Simulation summary

Formula	Space group	System	Method	Remark	Result
cubic platinum dialuminide	#225	suspended 0.94 nm diameter [100]-oriented nanowire, 24-atom Al16Pt8 repeat unit, axial transport at 300 K	PBEsol on rescaled r2SCAN geometries	not checked against measurements	G_ball 5.37 G₀; ballistic conductance per unit area 0.599 ×10¹⁵ S/m²; area-normalized ballistic conductance relative to bulk 0.649; bulk-normalized conductivity (CRTA, same τ as bulk) 0.419
cubic osmium monosilicide	#221	suspended 1.52 nm diameter [100]-oriented nanowire, 42-atom Os21Si21 repeat unit, axial transport at 300 K	PBEsol on rescaled r2SCAN geometries	not checked against measurements	ballistic electrical conductance for a chemical potential shift of -0.2 eV 16.3 G₀; ballistic electrical conductance for a chemical potential shift of -0.1 eV 15.2 G₀; ballistic electrical conductance for a chemical potential shift of +0.1 eV 13.0 G₀; ballistic electrical conductance for a chemical potential shift of +0.2 eV 13.6 G₀